{"formula": "Ba2 O3", "sg": "C2/m", "xc": "DFT (r2SCAN)", "density [g/cm³]": 5.63, "E_coh [eV per atom]": 4.87}
{"formula": "C1 Ca1 Co1", "sg": "P4₂/mmc", "xc": "DFT (r2SCAN)", "largest atomic magnetic moment [Bohr magnetons]": 1.66, "net magnetization [T]": 0.00, "spin polarization ratio at the Fermi energy (absolute value) [%]": 0.00, "E(lowest non-FM order) − E(FM) [meV per magnetic atom]": -131}
{"formula": "calcite-type scandium borate", "case": "(01-12) surface plane", "xc": "DFT (r2SCAN)", "surface energy σ [J/m^2]": 1.13}
{"formula": "hollandite KRu₄O₈", "case": "(130) surface plane", "xc": "DFT (r2SCAN)", "surface energy σ [J/m^2]": 1.12}
{"formula": "V9InSn2", "sg": "P-3c1", "case": "(10-11) surface", "xc": "DFT-PBEsol", "surface energy σ [J/m^2]": 2.03}
{"formula": "InAlNbSe5", "sg": "C2", "xc": "r2SCAN+rVV10", "largest atomic magnetic moment [Bohr magnetons]": 0.53, "net magnetization [T]": 0.00, "E(lowest non-FM order) − E(FM) [meV per magnetic atom]": -5}
{"formula": "lead dioxide", "sg": "Fm-3m", "xc": "DFT (r2SCAN)", "density [g/cm³]": 10.56, "E_compound − E_competing phases [meV per atom]": 120, "E_coh [eV per atom]": 3.68, "total density of states (TDOS) at EF [per eV per atom]": 0.13, "experiment": "PbO2 (P42/mnm): cohesive energy = 3.34 eV per atom (heats of formation); PbO2 (phase not stated): density = 9375 kg/m³ (tetragonal)"}
{"formula": "Nb2 O7 Zr1", "sg": "C2/c", "xc": "DFT (r2SCAN)", "density [g/cm³]": 5.21, "E_compound − E_competing phases [meV per atom]": 18, "E_coh [eV per atom]": 6.97}
{"formula": "N2 Si1", "sg": "Pa-3", "xc": "DFT (r2SCAN)", "modulus of rigidity (G) [GPa]": 369, "modulus of elasticity [GPa]": 820}
{"formula": "γ-dicalcium silicate", "xc": "DFT (r2SCAN)", "E_f [eV per atom]": -3.33, "experiment": "formation enthalpy = -539 kcal/mol (γ, single crystal, 298 K)"}
{"formula": "Al2 Cs1 I7", "sg": "Pnma", "xc": "hybrid DFT (HSE06)", "calculated smallest direct gap [eV]": 3.83, "calculated Eg (with SOC) [eV]": 3.56}
{"formula": "Ba3 In1 Sb4 Y1", "sg": "P-43n", "xc": "DFT (r2SCAN)", "magnetization M [μB per atom]": 0.00}